Crystal, Symmetry, Method, Number of electrons in occupied 4d states per Nb atom, Barycentre of the filled part of the Nb 4d band referenced to the Fermi energy [eV], Number of electrons in occupied 3d states per Cr atom, Barycentre of the filled part of the Cr 3d band referenced to the Fermi energy [eV], Number of electrons in occupied 3p states per Si atom, Barycentre of the filled part of the Si 3p band referenced to the Fermi energy [eV]
Nb4Cr2Si5, Ibam, r2SCAN, 4.4, -2.80, 5.2, -2.48, 2.8, -4.05